DFT results

We ran HSE06 on Au1 Ni3 Zr8 (#21) and found that its DOS within ~0.4 eV of E_F is 0.827 states/eV per atom.